formula & symmetry & case & theory & remark & result \\
\hline
SiO$_{2}$ on (111)-oriented Si & - & O atom (bonded to 2 Si at 1.62 to 1.64 Å with an angle of 154°; 1.9 Å from the defect's centre; 1.0 Å into the amorphous SiO2 from the interface) at a Si vacancy (charge 0; 0.9 Å into the Si from the interface) in a stack & HSE06 ΔSCF & atoms' shifts narrowly missed their lab check; one small model of the interface & core-level shift (CLS) of O 1s from its mean binding energy inside the pristine (defect-free) amorphous SiO$_{2}$ -0.82 eV \\
monoclinic HfO2 & P21/c & S on O's site next to Zr on Hf's site, charge +2, on the O site with 3 Hf at 2.04 to 2.14 Å, atom: O with 1 S at 1.71 Å, 2 Hf at 2.15 to 2.24 Å and 1 Zr at 2.28 Å, 1.7 Å from the defect & r2SCAN ΔSCF & such values missed their lab check & O 1s binding energy shift with respect to the corresponding site in the pristine bulk 2.55 eV; O 1s core-level binding energy shift relative to the average over O sites in the perfect crystal 2.30 eV; initial-state contribution to the O 1s core-level shift relative to the same site in the perfect crystal 2.75 eV; core-hole screening component of the oxygen 1s XPS chemical shift vs. the same crystallographic site in the defect-free crystal -0.20 eV \\
gallium zinc oxide (amorphous, 1 Ga per 1 Zn) & - & O atom (neighbours Ga at 1.88 Å (which has 4 O), Zn at 1.97 Å (4 O), Ga at 2.00 Å (6 O)), defect-free, quenched sample 7 & LAK ΔSCF on r2SCAN geometries & not checked against measurements; a learned potential made the glass & XPS chemical shift ΔE$_{b}$ of the O 1s level relative to its mean in the defect-free film -0.08 eV \\
indium gallium oxide (amorphous, 1 In per 2 Ga) & - & O atom (neighbours Ga at 1.87 Å (which has 4 O), In at 2.11 Å (5 O), In at 2.19 Å (6 O); 2.53 Å from the defect) at an O vacancy (charge +2; the missing O was bonded to 3 Ga; nearest metals Ga at 1.9 Å, Ga at 2.2 Å, Ga at 2.6 Å, In at 2.8 Å and Ga at 3.1 Å) & LAK ΔSCF on r2SCAN geometries & not checked against measurements; a learned potential made the glass; includes a lasting rearrangement of the glass; without the cell's charged background, about 0.2 eV higher per unit of positive charge & XPS chemical shift ΔE$_{b}$ of the O 1s level relative to its mean in the defect-free film 0.30 eV \\
bilayer of a-HfO$_{2}$ on top of a-Al$_{2}$O$_{3}$ & - & O atom (bonded to 2 Al at 1.75 to 1.76 Å and 1 Hf at 2.11 Å; 2.4 Å from the defect's centre; 0.9 Å into the amorphous Al2O3 from the interface) at interstitial H (charge -1; 0.2 Å into the amorphous HfO2 from the interface) in a stack & PBEsol ΔSCF on HSE06 geometries & atoms' shifts narrowly missed their lab check; one small model of the interface; includes a wider rearrangement of the stack & E$_{B}$(O 1s, with defect) − E$_{B}$(O 1s, same atom without defect) -0.49 eV; O 1s ΔBE, initial-state part (with defect minus without, same atom) -0.50 eV; core-hole screening contribution to the O 1s shift with respect to the same atom in the absence of the defect 0.01 eV \\
clean AlN(10$\bar{1}$0) & - & O atom (in C12H10Co2O6; bonded to C, and to Al of the surface; O-C 1.28 Å, O-surface Al 1.88 Å; one of 3 alike) of reacted dicobalt hexacarbonyl tert-butylacetylene (rearranged), coverage 0.59 per nm² & r2SCAN ΔSCF on r2SCAN+rVV10 geometries & not checked against measurements; other products may be lower & core-level O 1s binding-energy shift (relative to O bonded to C in gaseous CCTBA) -2.53 eV; initial-state part of the O 1s shift (relative to O bonded to C in gaseous CCTBA) -1.39 eV; final-state (screening) part of the O 1s shift (relative to O bonded to C in gaseous CCTBA) -1.14 eV \\
amorphous Ga2O3 & - & O atom (of a hydroxyl; neighbours Ga at 1.92 Å (which has 3 O), Ga at 1.96 Å (5 O); H at 0.978 Å; 0.98 Å from the defect) at interstitial H (charge -1; as a hydroxyl; nearest metals Ga at 2.5 Å, Ga at 2.5 Å, Ga at 2.8 Å, Ga at 2.9 Å and Ga at 3.1 Å) & HSE06 ΔSCF on r2SCAN geometries & a learned potential made the glass; metals trap two of the electrons; without the cell's charged background, about 0.2 eV higher per unit of positive charge & XPS chemical shift ΔE$_{b}$ of the O 1s level relative to its mean in the defect-free film 0.30 eV \\
gallium zinc oxide (amorphous, 2 Ga per 1 Zn) & - & O atom (of a hydroxyl; neighbours Ga at 1.88 Å (which has 5 O), Zn at 2.09 Å (5 O); H at 0.966 Å; 0.97 Å from the defect) at interstitial H (charge -1; as a hydroxyl; nearest metals Ga at 2.4 Å, Zn at 2.7 Å, Ga at 2.7 Å, Ga at 3.0 Å and Zn at 3.1 Å) & r2SCAN ΔSCF & a learned potential made the glass; metals trap two of the electrons; without the cell's charged background, about 0.2 eV higher per unit of positive charge & XPS chemical shift ΔE$_{b}$ of the O 1s level relative to its mean in the defect-free film 0.70 eV \\
orthorhombic-phase (100) Hf$_{0.5}$Zr$_{0.5}$O$_{2}$ on top of a-Al$_{2}$O$_{3}$ & - & O atom (bonded to 3 Al at 1.78 to 1.83 Å; 2.6 Å from the defect's centre; 2.3 Å into the amorphous Al2O3 from the interface) at an O vacancy (charge 0; at the interface) in a stack & PBEsol ΔSCF on HSE06 geometries & atoms' shifts narrowly missed their lab check; one small model of the interface; the alloy is an ordered stand-in & E$_{B}$(O 1s, with defect) − E$_{B}$(O 1s, same atom without defect) -0.04 eV; O 1s ΔBE, initial-state part (with defect minus without, same atom) 0.25 eV; core-hole screening contribution to the O 1s shift with respect to the same atom in the absence of the defect -0.29 eV \\
bixbyite In2O3 & Ia-3 & C on O's site next to W on In's site, charge +3, on the In site with 6 O at 2.13 to 2.23 Å, atom: O with 1 C at 1.53 Å, 1 W at 2.01 Å and 1 In at 2.47 Å, 1.5 Å from the defect & PBEsol ΔSCF on r2SCAN geometries & such values missed their lab check & O 1s XPS chemical shift relative to the defect-free host 2.91 eV \\
indium gallium oxide (amorphous, 1 In per 5 Ga) & - & O atom (neighbours Ga at 1.86 Å (which has 4 O), Ga at 1.91 Å (4 O), Ga at 2.03 Å (4 O); 1.69 Å from the defect) at an O vacancy (charge +2; the missing O was bonded to 3 Ga; nearest metals Ga at 2.2 Å, Ga at 2.3 Å, Ga at 2.3 Å, Ga at 3.4 Å and In at 3.4 Å) & HSE06 ΔSCF on r2SCAN geometries & not checked against measurements; a learned potential made the glass; without the cell's charged background, about 0.2 eV higher per unit of positive charge & XPS chemical shift ΔE$_{b}$ of the O 1s level relative to its mean in the defect-free film 0.83 eV \\
alpha-quartz GeO2 & P3121 & vacancy of Ge next to interstitial H, charge -3, atom: O with 1 H at 1.06 Å and 1 Ge at 1.72 Å, 1.1 Å from the defect & HSE06 ΔSCF on r2SCAN geometries & such values missed their lab check; an unsure alignment & O 1s XPS chemical shift relative to the defect-free host -2.42 eV \\
bilayer of a-Al$_{2}$O$_{3}$ on top of a-InGaZnO$_{4}$ & - & O atom (bonded to 1 H at 0.96 Å, 1 In at 2.14 Å and 1 Zn at 2.26 Å; bonded to the added H; 4.7 Å into the amorphous InGaZnO4 from the interface) at C on O's site with added H (charge +5; 2.7 Å into the amorphous InGaZnO4 from the interface) in a stack & r2SCAN ΔSCF on HSE06 geometries & atoms' shifts narrowly missed their lab check; one small model of the interface; includes a wider rearrangement of the stack; atoms move off their sites & core-level shift (CLS) of O 1s from its mean binding energy inside the pristine (defect-free) amorphous InGaZnO$_{4}$ 1.82 eV \\
baddeleyite (zirconia) & - & Al–C complex (AlZr–CO), charge +3, on the O site with 3 Zr at 2.05 to 2.16 Å, atom: O with 1 C at 1.27 Å and 2 Zr at 2.18 to 2.37 Å, 1.3 Å from the defect & r2SCAN ΔSCF & such values missed their lab check & O 1s binding energy shift with respect to the corresponding site in the pristine bulk 3.39 eV; O 1s core-level binding energy shift relative to the average over O sites in the perfect crystal 3.16 eV; initial-state contribution to the O 1s core-level shift relative to the same site in the perfect crystal 2.73 eV; core-hole screening component of the oxygen 1s XPS chemical shift vs. the same crystallographic site in the defect-free crystal 0.66 eV \\
α-cristobalite SiO$_{2}$(101) surface with 4.9 single silanol groups per nm² & - & O atom (in C13H17O4Zr; bonded to 2 O) of the adsorbed product of the step O-Zr(MeCp)2(OMe)* + O3 → O-Zr(MeCp)(OMe)(MeCpO3)* (earlier: Zr(MeCp)2Me(OMe) binds at O-H and loses Me as CH4), coverage 0.61 per nm² & HSE06 ΔSCF on r2SCAN+rVV10 geometries & not checked against measurements; the product may have lower forms; less sure, as electrons probably drifted into a level that the hole pulls down & O 1s core-level shift relative to O bonded to 2 O in gas-phase O$_{3}$ -6.86 eV \\
bare Ru(0001) & - & O atom (bonded to C and Ru, and to Ru of the surface; O-C 1.39 Å, O-Ru 2.08 Å, O-surface Ru 2.04 Å) of intact adsorbed Ru(acac)3, coverage 0.63 per nm² & RPBE ΔSCF on r2SCAN+rVV10 geometries & not checked against measurements; partly dissociated, with a bond stretched by over 18% & XPS chemical shift of O 1s vs. O bonded to 2 H in H$_{2}$O(g) (adsorbate-free surface work function added) -3.79 eV \\
gallium zinc oxide (amorphous, 1 Ga per 2 Zn) & - & random atom, defect-free & r2SCAN ΔSCF & not checked against measurements; a learned potential made the glass & ΔE$_{B}$(O 1s) relative to the O average in the defect-free film (mean of the 6 sites coordinated to 4 Zn) -0.10 eV; mean Zn 2p binding energy of 14 sites minus that of all Zn atoms in the defect-free film 0.11 eV; Zn 2p core-level binding energy shift relative to the Zn average in the defect-free film (minimum over 14 sites) -0.57 eV; maximum ΔE$_{B}$(Zn 2p) over 14 sites, referenced to the mean for Zn in the defect-free film 0.56 eV; Zn 2p binding energy shift scatter (1σ, 14 sites) 0.28 eV; ΔE$_{B}$(Zn 2p) relative to the Zn average in the defect-free film (mean of the 9 sites coordinated to 4 O) 0.09 eV \\
hydroxylated wurtzite ZnO(0001) (5.6 bridging OH/nm²) & - & O atom (in HO2; bonded to H and O, and to Zn of the surface; accepting an H bond from O, donating an H bond to O) of reacted H2O2 (split into HO2 (on Zn) and H (on O)), coverage 0.92 per nm² & r2SCAN ΔSCF on r2SCAN+rVV10 geometries & not checked against measurements; the slab has an unscreened polarization field; other products may be lower & O 1s core-electron binding energy shift (ΔCEBE) from the O with bonded neighbours H and O in H$_{2}$O$_{2}$ vapour -5.28 eV; initial-state O 1s core-level shift vs. O bonded to H and O in gas-phase H$_{2}$O$_{2}$ -2.35 eV; ΔE$_{final}$ O 1s vs. O bonded to H and O in H$_{2}$O$_{2}$ vapour -2.93 eV \\
bilayer of a-SiO$_{2}$ on top of a-InGaZnO$_{4}$ & - & O atom (bonded to 1 Ga at 1.82 Å and 2 Zn at 2.00 to 2.05 Å; 2.6 Å from the defect's centre; 6.8 Å into the amorphous InGaZnO4 from the interface) at W on Ga's site with added H (charge +3; spin moment 1 μB; 6.8 Å into the amorphous InGaZnO4 from the interface) in a stack & HSE06 ΔSCF & atoms' shifts narrowly missed their lab check; one small model of the interface; the mean of any spin-split line; includes a wider rearrangement of the stack; an unsure alignment & E$_{B}$(O 1s, with defect) − E$_{B}$(O 1s, same atom without defect) 0.73 eV \\
a-In–Ga–Zn–O with cation ratio In:Ga:Zn = 2:1:3 & - & O atom (neighbours Ga at 1.91 Å (which has 4 O), Zn at 1.96 Å (4 O), Zn at 2.04 Å (4 O), Zn at 2.07 Å (4 O); 2.21 Å from the defect) at an O vacancy (charge +2; the missing O was bonded to 2 Ga and 2 Zn; nearest metals Ga at 2.1 Å, Zn at 2.2 Å, Zn at 2.4 Å, Ga at 2.4 Å and Zn at 3.2 Å) & r2SCAN ΔSCF & not checked against measurements; a learned potential made the glass; without the cell's charged background, about 0.2 eV higher per unit of positive charge & XPS chemical shift ΔE$_{b}$ of the O 1s level relative to its mean in the defect-free film 0.41 eV \\
monoclinic HfO2(001) on amorphous SiO2 & - & O atom (bonded to 1 H at 0.97 Å and 2 Si at 1.71 to 1.76 Å; bonded to the added H; 2.4 Å into the amorphous SiO2 from the interface) at interstitial H (charge +1; 3.3 Å into the amorphous SiO2 from the interface) in a stack & HSE06 ΔSCF & atoms' shifts narrowly missed their lab check; one small model of the interface; includes this model's interface dipole & O 1s core-level shift (CLS) referenced to the mean binding energy within the m-HfO$_{2}$ in the absence of the defect 5.56 eV \\
hydroxylated rutile SnO$_{2}$(110) with terminal OH groups at 4.7 per nm² and bridging OH groups at 4.7 per nm² & - & O atom (in C2H8NOSn; bonded to H and Sn) of the adsorbed product of the step (O)2Sn(NMe2)2* + H2O → (O)2Sn(NMe2)(OH)* + HNMe2 (earlier: Sn(NMe2)4 binds at O-H and loses NMe2 as HNMe2, then the grafted group loses NMe2 as HNMe2 to another O-H), coverage 0.78 per nm² & r2SCAN ΔSCF on r2SCAN+rVV10 geometries & not checked against measurements; one NMe2 had taken a further hydrogen beforehand, which the equation doesn't show; the product may have lower forms & XPS chemical shift of O 1s vs. O bonded to 2 H in H$_{2}$O(g) -2.87 eV; O 1s initial-state shift vs. O bound to 2 H in H$_{2}$O(g) 0.15 eV; electronic relaxation part of the oxygen 1s XPS shift, referenced to O attached to 2 H in H$_{2}$O vapour -3.02 eV \\
amorphous In-Ga-Zn oxide (In:Ga:Zn = 5:1:3) & - & O atom (neighbours Zn at 1.90 Å (which has 4 O), Zn at 2.01 Å (4 O), Zn at 2.03 Å (4 O), In at 2.29 Å (5 O); 3.36 Å from the defect) at an O vacancy (charge +2; the missing O was bonded to 2 In and 2 Zn; nearest metals In at 2.1 Å, Zn at 2.4 Å, In at 2.6 Å, Zn at 2.8 Å and Zn at 2.8 Å) & HSE06 ΔSCF on r2SCAN geometries & not checked against measurements; a learned potential made the glass; includes a lasting rearrangement of the glass; without the cell's charged background, about 0.2 eV higher per unit of positive charge & XPS chemical shift ΔE$_{b}$ of the O 1s level relative to its mean in the defect-free film -0.30 eV \\
amorphous In-Ga-Zn oxide (In:Ga:Zn = 4:1:1) & - & O atom (neighbours In at 2.14 Å (which has 5 O), In at 2.16 Å (5 O), In at 2.21 Å (5 O), In at 2.23 Å (6 O); 2.68 Å from the defect) at an O vacancy holding one H (charge +1; as H on metal; the missing O was bonded to 4 In; nearest metals In at 2.1 Å, In at 2.2 Å, In at 2.3 Å, In at 2.8 Å and In at 3.8 Å) & r2SCAN ΔSCF & not checked against measurements; a learned potential made the glass; without the cell's charged background, about 0.2 eV higher per unit of positive charge & XPS chemical shift ΔE$_{b}$ of the O 1s level relative to its mean in the defect-free film 0.33 eV \\